DFT results

## tetragonal Ba₂Cd₂P₂O in I4/mmm, no. 139
MACE-MPA-0 (machine-learned potential) results
lowest optical phonon frequency at Γ (imaginary shown as negative): -36.14 1/cm